Simulation summary

Ga4TeSe2S (space group R3m), +2.4% biaxial strain in the (0001) plane / PBE+D3 (remark: doubtful: the gap is so narrow that the bands may be inverted) / conduction-band effective mass 0.09 m0
Cu6P3As (space group R-3m) / PET-OMat-S (machine-learned potential) / atomic volume 16 Å3/atom
BiGaS2Te (space group Imm2) / r2SCAN / atomic volume 33 Å3/atom
GeSi3 (space group P3m1), -2% biaxial strain in the (10-10) plane / HSE06 / theoretical energy band gap 0.6 eV